PET-OMat-S (machine-learned potential) predicts that Ti3AlC2 (space group P63/mmc) has a V/N of 13 Å³ per atom.